Computed values

- monoclinic hafnium oxide [P21/c, no. 14], complex formed by tungsten on the hafnium site and an oxygen vacancy (WHf–VO), charge +2, spin 1, on the O site with 3 Hf at a mean 2.08 Å, about C1 symmetry, nucleus: O with 1 W at 2.02 Å and 3 Hf at 2.17 to 2.39 Å, 2.02 Å from the atom with the most spin: r²SCAN on HSE06 geometries (remark: in a test radical the isotropic part was over 25% off the all-electron value) isotropic hyperfine interaction with the oxygen-17 nucleus -5.73 MHz, axial component of the ¹⁷O hyperfine tensor, (A∥ − A_iso)/2 -3.72 MHz
- monoclinic zirconia, manganese on the zirconium site (MnZr), charge -1, spin 2, about C1 symmetry, nucleus: O with 3 Zr at 2.07 to 2.13 Å, 2.78 Å from the atom with the most spin: DD-PBE0 on HSE06 geometries isotropic hyperfine interaction with the oxygen-17 nucleus -1.84 MHz, axial component of the ¹⁷O hyperfine tensor, (A∥ − A_iso)/2 -0.90 MHz, ¹⁷O quadrupole coupling constant 1.91 MHz, spin-up minus spin-down electron count in the atom's Voronoi cell 0.013 electrons